- ZnMg₈N₆ (P6₃/mcm): r²SCAN net moment 0.00 μB per atom